## Au₅InSi (space group No. 123)
r²SCAN, from the Fermi surface results
direction-averaged plasma frequency: 7.56 eV

## BaPbSe₂ (space group No. 141), carriers: both
HSE06 with spin-orbit coupling where it matters, averaged at 300 K results
average hole effective mass (HSE06): 0.45 m₀